DFT results

According to r2SCAN+rVV10 with the gap of HSE06, with independent particles, BiAgTe2 (space group I-42d, no. 122) has an extinction coefficient k of the film at 248 nm of 1.70 and a film refractive index at 248 nm of 2.09. According to r2SCAN with the gap of HSE06, with independent particles, Sr8Sb10O27 (space group R-3, no. 148) has an extinction coefficient k of the film at 248 nm of 0.81 and a film refractive index at 248 nm of 2.05. According to r2SCAN, with independent particles, ThCr2Si2 (space group I4/mmm) has an extinction coefficient k of the film at 248 nm of 2.31 and a film refractive index at 248 nm of 2.10. According to r2SCAN with the gap of HSE06, with independent particles, PdK2C2 (space group P-3m1, no. 164) has an extinction coefficient k of the film at 248 nm of 0.83 and a film refractive index at 248 nm of 1.11. At the r2SCAN, with independent particles level, MnPtAl (space group P63/mmc) shows an extinction coefficient k of the film at 248 nm of 1.97 and a film refractive index at 248 nm of 1.81. According to r2SCAN, with independent particles, TlPd2Ac (space group Pmma, no. 51) has an extinction coefficient k of the film at 248 nm of 1.94 and a film refractive index at 248 nm of 1.43. At the r2SCAN, with independent particles level, V (space group Im-3m, no. 229) shows an extinction coefficient k of the film at 248 nm of 3.73 and a film refractive index at 248 nm of 1.06. According to r2SCAN+rVV10, with independent particles, PtSbTe (space group P213, no. 198) has an extinction coefficient k of the film at 248 nm of 2.42 and a film refractive index at 248 nm of 1.76. According to r2SCAN, with independent particles, Fe7Co2 (space group P-3m1) has an extinction coefficient k of the film at 248 nm of 2.67 and a film refractive index at 248 nm of 1.16. According to r2SCAN+U with the gap of HSE06, with independent particles, MgV2O5 (space group Cmcm) has an extinction coefficient k of the film at 248 nm of 0.09 and a film refractive index at 248 nm of 2.21. At the r2SCAN+rVV10 with the gap of HSE06, with independent particles level, BiSb7Te12 (space group C2/m, no. 12) shows an extinction coefficient k of the film at 248 nm of 2.02 and a film refractive index at 248 nm of 0.69. At the r2SCAN, with independent particles level, Zn2Mg (space group I41/amd, no. 141) shows an extinction coefficient k of the film at 248 nm of 2.42 and a film refractive index at 248 nm of 0.31. At the r2SCAN with the gap of HSE06, with independent particles level, FeZnLa2O6 (space group R-3, no. 148) shows an extinction coefficient k of the film at 248 nm of 1.22 and a film refractive index at 248 nm of 2.82. According to r2SCAN+U with the gap of HSE06, with independent particles, CrPb3O6 (space group P21/m, no. 11) has an extinction coefficient k of the film at 248 nm of 0.89 and a film refractive index at 248 nm of 2.51. At the r2SCAN+U with the gap of HSE06, with independent particles level, Cu2SrO3 (space group Cmmm, no. 65) shows an extinction coefficient k of the film at 248 nm of 0.77 and a film refractive index at 248 nm of 1.97. At the r2SCAN+D4, with independent particles level, Sb4S3 (space group R-3m, no. 166) shows an extinction coefficient k of the film at 248 nm of 2.76 and a film refractive index at 248 nm of 1.32. According to r2SCAN, with independent particles, V7Ge (space group Im-3m) has an extinction coefficient k of the film at 248 nm of 3.20 and a film refractive index at 248 nm of 1.83. At the r2SCAN, with independent particles level, Ti4O3N (space group Pm-3m) shows an extinction coefficient k of the film at 248 nm of 0.35 and a film refractive index at 248 nm of 1.60. According to r2SCAN with the gap of HSE06, with independent particles, IrFeCa2O6 (space group P21/c, no. 14) has an extinction coefficient k of the film at 248 nm of 1.20 and a film refractive index at 248 nm of 1.90. At the r2SCAN with the gap of HSE06, with independent particles level, CaCr2O4 (space group Pnma) shows an extinction coefficient k of the film at 248 nm of 0.19 and a film refractive index at 248 nm of 2.64. At the r2SCAN, with independent particles level, fcc Ir shows an extinction coefficient k of the film at 248 nm of 3.42 and a film refractive index at 248 nm of 1.07. According to r2SCAN, with independent particles, MnP-type PdGe (space group Pnma, no. 62) has an extinction coefficient k of the film at 248 nm of 2.38 and a film refractive index at 248 nm of 1.97. At the r2SCAN with the gap of HSE06, with independent particles level, Ba3Ir2O9 (space group R-3c) shows an extinction coefficient k of the film at 248 nm of 0.52 and a film refractive index at 248 nm of 1.87. According to r2SCAN+rVV10, with independent particles, Sb3Se2 (space group R-3m) has an extinction coefficient k of the film at 248 nm of 2.46 and a film refractive index at 248 nm of 0.99. According to r2SCAN+U with the gap of HSE06, with independent particles, VTiO4 (space group Amm2, no. 38) has an extinction coefficient k of the film at 248 nm of 1.15 and a film refractive index at 248 nm of 3.16. At the r2SCAN, with independent particles level, OsMg3O6 (space group R-3, no. 148) shows an extinction coefficient k of the film at 248 nm of 0.41 and a film refractive index at 248 nm of 1.57. At the r2SCAN with the gap of HSE06, with independent particles level, Pb2TeSe (space group R-3m, no. 166) shows an extinction coefficient k of the film at 248 nm of 2.26 and a film refractive index at 248 nm of 0.75. According to r2SCAN+U with the gap of HSE06, with independent particles, LiGdMo2O8 (space group I-4) has an extinction coefficient k of the film at 248 nm of 0.17 and a film refractive index at 248 nm of 3.02. At the r2SCAN with the gap of HSE06, with independent particles level, OsAc6O12 (space group R-3, no. 148) shows an extinction coefficient k of the film at 248 nm of 0.33 and a film refractive index at 248 nm of 1.84. According to r2SCAN, with independent particles, ZrSc3O (space group Cm, no. 8) has an extinction coefficient k of the film at 248 nm of 1.89 and a film refractive index at 248 nm of 1.55. According to r2SCAN, with independent particles, CuCo4Se8 (space group F-43m) has an extinction coefficient k of the film at 248 nm of 1.40 and a film refractive index at 248 nm of 1.61. At the r2SCAN, with independent particles level, TiWTc (space group Cmcm) shows an extinction coefficient k of the film at 248 nm of 3.80 and a film refractive index at 248 nm of 2.36.